Calculated properties

Calculations on orthorhombic ScMn2B6 (space group Immm) (AFM, alternating (110) planes) with LDA yield a DOS near EF (about ±0.4 eV) of 0.492 states/eV per atom and a maximum local spin moment of 0.000 μB.